Calculated properties

| formula | case | functional | boron-11 quadrupole coupling constant (QCC) [MHz] | N↑ − N↓ in the atom's Voronoi cell [electrons] |
|---|---|---|---|---|
| h-boron nitride | Si-on-B substitution, at the measured lattice, charge 0, spin 1/2, about C3v symmetry, nucleus: B with 3 N at 1.44 to 1.45 Å, 4.4 Å from the atom with the most spin, mean of 3 alike | r²SCAN on HSE06 geometries | 3.74 | 0.001 |